crystal	symmetry	functional	average DOS within approximately ±0.4 eV of the Fermi level [states/eV per atom]
Ti2WMoAl12	P4/mmm	r2SCAN	0.278